When the (101) surface plane of RhRu₄Sc₅ (space group P4/mmm, No. 123) (9.3 Å thick film) is calculated with DFT (PBEsol), the work function is 3.64 eV.